Simulation summary

* ClV⁺ in 3C-SiC at (0, 0, +1)% strain, 3.32% ¹³C and 0.5% ²⁹Si: r2SCAN hyperfine tensors in a cluster-correlation expansion (single nuclei) Ramsey time T2* 0.959 µs